Calculated properties

A Ga atom (bonded to 4 O at 1.82 to 1.85 Å) in InGaZnO<sub>4</sub> (amorphous, low density, 5.53 g/cm³) (defect-free, quenched sample 3) was studied in LAK on r²SCAN geometries (remark: such values missed their lab check; a learned potential made the glass), where its ⁷¹Ga NMR quadrupolar coupling parameter C_Q equals 11.5 MHz.
Within r²SCAN, a Ga atom (neighbours O at 1.84, 1.84 and 1.88 Å; H at 1.55 Å; nearest metal Zn at 3.01 Å; 1.55 Å from the defect) at an O vacancy holding one H (charge -1; as H on metal; the missing O was bonded to 2 Ga and 2 Zn; nearest metals Ga at 1.4 Å, Ga at 1.7 Å, Ga at 2.1 Å, Ga at 3.0 Å and Ga at 3.6 Å) in amorphous gallium zinc oxide with an atomic Ga:Zn ratio of 5:1 (remark: such values missed their lab check; a learned potential made the glass; metals trap two of the electrons, and in HSE06 such forms are almost never as stable as charge +1; the sign means little, as η is near 1) is found to have a ⁷¹Ga NMR quadrupolar coupling parameter C_Q of 20.6 MHz and an asymmetry parameter η of the electric field gradient tensor of 0.91.
Within LAK on r²SCAN geometries, a Ga atom (neighbours O at 1.80, 1.90, 1.90, 1.97 and 2.00 Å; nearest metal Ga at 2.87 Å; 2.33 Å from the defect) at interstitial H (charge +1; as a hydroxyl; nearest metals Ga at 2.3 Å, Ga at 2.5 Å, Ga at 2.5 Å, In at 2.6 Å and Zn at 3.0 Å) in a-In–Ga–Zn–O with cation ratio In:Ga:Zn = 2:2:1 (remark: such values missed their lab check; a learned potential made the glass) is found to have a ⁷¹Ga NMR quadrupolar coupling parameter C_Q of 18.0 MHz and an asymmetry parameter η of the electric field gradient tensor of 0.67.
A Ga atom (bonded to 5 O at 1.85 to 2.07 Å) in amorphous In-Ga-Zn oxide (In:Ga:Zn = 3:2:1) (defect-free, quenched sample 2) was studied in r²SCAN with semicore states (remark: such values missed their lab check; a learned potential made the glass), where its ⁷¹Ga NMR quadrupolar coupling parameter C_Q equals 13.0 MHz.